HNiPr2 on hydroxylated α-cristobalite SiO2(101) with 4.9 Q3 silanols per nm², coverage 0.61 per nm², intact by r2SCAN+rVV10 (remark: this method missed its lab check) => adsorption energy (negative if bound) -1.02 eV